Compound, Symmetry, System, Method, Result
W4S3Te5, #8, -, rev-vdW-DF2, formation enthalpy -0.34 eV atom⁻¹
TiIrSi2, Pmc21, "neutral Si vacancy (next to 4 Ir, 2 Si and 3 Ti), 32-atom cell", GGA-PBEsol, DOS within ~0.4 eV of EF 0.597 states/eV per atom